DFT results

compound	theory	remark	result
S diffusion along the Σ5 (210)[001] symmetric tilt grain boundary in fcc Ir	r2SCAN	this method missed its lab check	Arrhenius activation energy for diffusion along [001], including any point-defect formation term 1.67 eV; Arrhenius activation energy for diffusion along [1-20], including any point-defect formation term 1.95 eV; activation energy in the easiest direction minus the bulk value -1.05 eV; difference between grain-boundary and bulk activation energies plus segregation energy (lowest-barrier direction) -3.03 eV
Y diffusion in bulk fcc Rh	r2SCAN	this method missed its lab check	diffusion activation energy Q, including any defect formation 3.13 eV